Simulation summary

## Sr2ZnAl7 in No. 115
HSE12 results
calculated E_gap: 0.00 eV